Calculated properties

Calculations on P on In's site near the interface of Al2O3 on In-terminated InP(001) (8.6 Å into the InP from interface 2, the lower cation-terminated (001) face of InP against Al2O3, at a site bonded to 4 P) with HISS (remark: one site in one model; the same calculation in HSE06 missed its lab check) yield a (+1/0) charge transition level above the VBM of InP of 1.23 eV.
With HSE, we obtain for an As-vacancy defect near the interface of pseudomorphically strained In0.5Ga0.5As on InP(001) (depth in In0.5Ga0.5As = 9.6 Å relative to interface 2, first-shell neighbours 2×Ga, 2×In) (remark: one site in one model; one charge is only metastable; the defect moves or rebonds away from this site; not converged with the cell's size; this method missed its lab check) a (-2/-3) charge transition level above the VBM of InP of 1.42 eV and a trap level (-2/-3) below EC of InP of -0.10 eV.